Computed values

compound; symmetry; case; theory; result
triclinic Al9TaTi2; P-1; zinc substituting for aluminum (Zn_Al) (site 3 of 4), 1 in every 18 substituted; r²SCAN; "unit-cell edge length a 5.064 Å; unit-cell edge length b 5.408 Å; c-axis length 7.403 Å; average distance from the impurity site to the 12 nearest atoms 2.811 Å; change in cell volume per atom -0.037 %"
Co2NiAg; P4/mmm; -; GGA-PBEsol; "unit-cell edge length a 3.577 Å; c-axis length 3.751 Å"
Al6As5Sb; C222; -; r²SCAN; "unit-cell edge length a 5.757 Å; unit-cell edge length b 17.29 Å; c-axis length 5.759 Å"
tetragonal CoRu3WSi5; P4mm; copper substituting for ruthenium (Cu_Ru) (next to 1 Co, 4 Ru, 8 Si and 1 W), 1 in every 12 substituted; r²SCAN; "unit-cell edge length a 2.916 Å; c-axis length 14.48 Å; average distance from the impurity site to the 14 nearest atoms 2.708 Å; change in cell volume per atom 0.143 %"
orthorhombic PdTl2Cl3Br; Amm2; selenium substituting for bromine (Se_Br), 1 in every 4 substituted; r²SCAN; "unit-cell edge length a 4.223 Å; unit-cell edge length b 10.31 Å; c-axis length 10.11 Å; mean dopant–nearest-neighbour distance 2.344 Å; change in cell volume per atom -1.187 %"
tetragonal Ag2TiHf; P4mm; -; r²SCAN; "unit-cell edge length a 3.351 Å; c-axis length 6.447 Å; density ρ 10.14 g cm⁻³; average nearest-neighbor distance ⟨dNN⟩ 2.830 Å; minimum distance between any two atoms 2.796 Å"
trigonal Sn2TaSSe5; P3m1; -; r2SCAN+D3(BJ); "unit-cell edge length a 3.689 Å; c-axis length 18.52 Å"
6R-TaS2; -; hafnium substituting for tantalum (Hf_Ta) (site 1 of 2), 1 in every 8 substituted; r2SCAN+D3(BJ); "unit-cell edge length a 3.368 Å; c-axis length 35.82 Å; average distance from the impurity site to the 6 nearest atoms 2.503 Å; change in cell volume per atom 1.770 %"
monoclinic AgPd3Te; P2_1/m; -; r²SCAN; "unit-cell edge length a 4.923 Å; unit-cell edge length b 4.776 Å; c-axis length 7.566 Å; density ρ 10.73 g cm⁻³; average nearest-neighbor distance ⟨dNN⟩ 2.721 Å; ∠(a, c) of the conventional cell 105.3 degrees"
wurtzite-stannite Cu2MgSiS4; -; lead substituting for copper (Pb_Cu), 1 in every 8 substituted; r²SCAN; "unit-cell edge length a 7.485 Å; unit-cell edge length b 6.586 Å; c-axis length 6.311 Å; average distance from the impurity site to the 4 nearest atoms 2.820 Å; change in cell volume per atom 4.344 %"
rhombohedral Al3Ga5N8; R3m; oxygen substituting for nitrogen (O_N) (site 3 of 8), 4.17% O substitution; r²SCAN; "unit-cell edge length a 3.152 Å; c-axis length 61.80 Å; average distance from the impurity site to the 4 nearest atoms 1.995 Å; change in cell volume per atom 0.544 %"
tetragonal Np; P4/nmm; substitutional yttrium dopant (Y_Np) (site 2 of 2), 1 in every 32 substituted; r²SCAN; "unit-cell edge length a 4.597 Å; c-axis length 3.491 Å; average distance from the impurity site to the 4 nearest atoms 2.859 Å; change in cell volume per atom 1.627 %"
hexagonal V2Hf3Ge3; P6_3/mcm; -; r²SCAN; "unit-cell edge length a 7.697 Å; c-axis length 5.200 Å"
Ti6PdAu; Pm-3; Pt substituting for Pd, 1 in 4; r²SCAN; "unit-cell edge length a 5.061 Å; average distance from the impurity site to the 12 nearest atoms 2.811 Å; change in cell volume per atom -0.139 %"
ilmenite NiTiO3; R-3; V substituting for Ni, 1 in 8; r²SCAN; "unit-cell edge length a 5.038 Å; c-axis length 13.75 Å; average distance from the impurity site to the 6 nearest atoms 2.070 Å; change in cell volume per atom 0.496 %"
hexagonal In2Pt3; P6_3/mmc; calcium substituting for platinum (Ca_Pt), 1 in every 24 substituted; r²SCAN; "unit-cell edge length a 5.615 Å; c-axis length 14.20 Å; average distance from the impurity site to the 11 nearest atoms 3.029 Å; change in cell volume per atom 2.526 %"
tetragonal Zn3Ni2Rh; P4/mmm; -; r²SCAN; "unit-cell edge length a 2.923 Å; c-axis length 8.533 Å"
tetragonal Bi4BaO6Br2; I4/mmm; nitrogen substituting for oxygen (N_O) (next to 2 Bi), 1 in every 12 substituted; r2SCAN+D3(BJ); "unit-cell edge length a 3.958 Å; c-axis length 32.74 Å; average distance from the impurity site to the 2 nearest atoms 2.230 Å; change in cell volume per atom 0.472 %"
tetragonal Al2CuNi3; P4/mmm; -; r²SCAN; "unit-cell edge length a 2.892 Å; c-axis length 8.195 Å; density ρ 7.112 g cm⁻³; average nearest-neighbor distance ⟨dNN⟩ 2.446 Å; minimum distance between any two atoms 2.433 Å"
monoclinic BiScCa2O6; P2_1/c; arsenic substituting for bismuth (As_Bi), 1 in every 4 substituted; r²SCAN; "unit-cell edge length a 5.528 Å; unit-cell edge length b 5.694 Å; c-axis length 9.658 Å; average distance from the impurity site to the 6 nearest atoms 1.878 Å; change in cell volume per atom -3.024 %"
trigonal Zn4Cd4Se7Te; P3m1; silver substituting for cadmium (Ag_Cd) (site 3 of 4), 1 in every 12 substituted; r²SCAN; "unit-cell edge length a 4.158 Å; c-axis length 28.00 Å; average distance from the impurity site to the 4 nearest atoms 2.690 Å; change in cell volume per atom -0.842 %"
SrRuSi3; I4mm; -; r²SCAN; "unit-cell edge length a 4.226 Å; c-axis length 10.16 Å"
FrTlCl3; R-3; -; GGA-PBEsol; "unit-cell edge length a 7.898 Å; c-axis length 18.79 Å"
monoclinic GaIn2ScN4; Cm; magnesium substituting for scandium (Mg_Sc), 1 in every 4 substituted; r²SCAN; "unit-cell edge length a 10.57 Å; unit-cell edge length b 3.195 Å; c-axis length 5.523 Å; average distance from the impurity site to the 6 nearest atoms 2.289 Å; change in cell volume per atom -0.572 %"
monoclinic CaLi2Br4; C2/m; tellurium substituting for bromine (Te_Br) (3-fold site), 1 in every 20 substituted; HSE; "unit-cell edge length a 14.07 Å; unit-cell edge length b 4.336 Å; c-axis length 7.135 Å; mean dopant–nearest-neighbour distance 2.695 Å; change in cell volume per atom 2.377 %"
HfTi4C5; I4/m; Ta substituting for Ti, 1 in 12; r²SCAN; "unit-cell edge length a 6.965 Å; c-axis length 4.415 Å; average distance from the impurity site to the 6 nearest atoms 2.204 Å; change in cell volume per atom 0.609 %"
GdSI; -; chlorine substituting for sulfur (Cl_S) in a sheet, 1 in every 12 substituted; GGA-PBEsol; "unit-cell edge length a 4.205 Å; unit-cell edge length b 5.336 Å; thickness t measured between outermost atomic centres 6.760 Å; average distance from the impurity site to the 4 nearest atoms 2.852 Å; ΔA_atom/A_atom 0.614 %"
hexagonal Sn4Rh6La; P-6m2; iridium substituting for rhodium (Ir_Rh) (12-fold site), 1 in every 18 substituted; r²SCAN; "unit-cell edge length a 7.573 Å; c-axis length 4.085 Å; average distance from the impurity site to the 12 nearest atoms 2.959 Å; change in cell volume per atom 0.074 %"
B2 RuAl; Pm-3m; Be substituting for Al, 6.25% Be; r²SCAN; "unit-cell edge length a 2.972 Å; average distance from the impurity site to the 8 nearest atoms 2.519 Å; change in cell volume per atom -1.046 %"
orthorhombic CoAsO4; Pnc2; germanium substituting for arsenic (Ge_As), 1 in every 4 substituted; r²SCAN; "unit-cell edge length a 4.736 Å; unit-cell edge length b 4.236 Å; c-axis length 5.251 Å; average distance from the impurity site to the 6 nearest atoms 1.884 Å; change in cell volume per atom -0.049 %"
MnTi2Te6; -; chlorine substituting for tellurium (Cl_Te) (next to 2 Mn and 1 Ti) in a sheet, 1 in every 18 substituted; r²SCAN; "unit-cell edge length a 3.811 Å; unit-cell edge length b 19.64 Å; thickness t measured between outermost atomic centres 3.463 Å; average distance from the impurity site to the 3 nearest atoms 2.614 Å; ΔA_atom/A_atom -0.593 %"
orthorhombic Al2Co5Ir; Amm2; -; r²SCAN; "unit-cell edge length a 4.211 Å; unit-cell edge length b 5.001 Å; c-axis length 9.060 Å"